{"formula": "PtCu5", "sg": "C2/m", "xc": "PBE", "mean distance between the copper site and the 12 closest atoms [angstrom]": 2.617}